Compound  Space group  System  Theory  Remark  Result
AlSiSe  R3̄m  -  r²SCAN+rVV10  without LO-TO splitting  top zone-centre optical mode 504 cm-1
L12 ScIn₃  -  -  r2SCAN  -  root-mean-square displacement of Sc along one axis at 0 K 0.051 Å; root-mean-square displacement of In along one axis at 0 K 0.042 Å
wurtzite beryllium selenide  -  valence-band holes  r²SCAN+SOC  -  600 K Seebeck coefficient when doped to 1e+18 carriers per cubic centimeter 562 μV K⁻¹; 600 K Seebeck coefficient when doped to 1e+19 carriers per cubic centimeter 367 μV K⁻¹; 600 K Seebeck coefficient when doped to 1e+20 carriers per cubic centimeter 194 μV K⁻¹; 600 K Seebeck coefficient when doped to 1e+21 carriers per cubic centimeter 69 μV K⁻¹
maricite-type sodium iron phosphate  -  evaluated at temperature T = 300 K  r²SCAN+U  -  κ_lat 3.4 W/m·K; kL (no isotope scattering) 3.5 W/m·K; phonon thermal conductivity κph in grains of size 100 nm 2.9 W/m·K; lattice thermal diffusivity αL 1.4 mm²/s; volumetric heat capacity at constant volume 2.54 MJ/(m³ K); heat-capacity-weighted anharmonic linewidth (% of frequency) 2.6
Li₄IrO₅  P1̄  -  PBEsol+U  -  highest LO frequency of the IR-active modes 718 cm-1
PbFCl-type barium fluorochloride  -  -  r2SCAN  -  shortest Ba–F bond length 2.65 Å; shortest Ba–Cl bond length 3.23 Å
Sr₂Bi₂O₂Se₃  C2/m  conduction electrons  HSE06+SOC  -  600 K Seebeck coefficient when doped to 1e+18 carriers per cubic centimeter -624 μV K⁻¹; 600 K Seebeck coefficient when doped to 1e+19 carriers per cubic centimeter -426 μV K⁻¹; 600 K Seebeck coefficient when doped to 1e+20 carriers per cubic centimeter -230 μV K⁻¹; 600 K Seebeck coefficient when doped to 1e+21 carriers per cubic centimeter -61 μV K⁻¹
lanthanum iodide (LaI₃)  Cmcm  conduction electrons  HSE06+SOC  -  600 K Seebeck coefficient when doped to 1e+18 carriers per cubic centimeter -592 μV K⁻¹; 600 K Seebeck coefficient when doped to 1e+19 carriers per cubic centimeter -394 μV K⁻¹; 600 K Seebeck coefficient when doped to 1e+20 carriers per cubic centimeter -201 μV K⁻¹; 600 K Seebeck coefficient when doped to 1e+21 carriers per cubic centimeter -71 μV K⁻¹